Computed values

surface reaction CH3CH* + O* ⟶ CH2CH* + OH* on the Mo(110) slab; RPBE//rev-vdW-DF2; activation energy Ea (reference: reactants adsorbed separately) 1.36 eV
the reaction (EtCp)* + O* → cyclo[C(CH2CH2)CHCHCHCH]* + OH* on Ru(10-11); r²SCAN+rVV10//rev-vdW-DF2 (remark: the same calculation in rev-vdW-DF2 missed its lab check); activation energy Ea (reference: reactants adsorbed separately) 1.57 eV